Computed values

Formula, Symmetry, System, Method, Remark, Result
Ni6AuCu2Sn3, I4/mmm, "neutral H interstitial defect, 24 atoms/cell", r2SCAN+rVV10, -, mean density of states in a window of roughly ±0.4 eV centred on EF 0.491 states/eV per atom
Cs2TaI6, Fm-3m, -, OFR2, -, mean density of states in a window of roughly ±0.4 eV centred on EF 0.781 states/eV per atom
Mg6Pd5Sn, C2/m, "neutral missing Pd atom (site 3 of 3), 24-atom host supercell, chemical potentials taken from the elemental phases", rev-vdW-DF2, doubtful: it includes the strain energy of another functional's geometry, E_f 1.47 eV
U2Pt2In, P4/mbm, "(100) face, 11.5 Å thick", PBEsol, not the ground state, WF 3.34 eV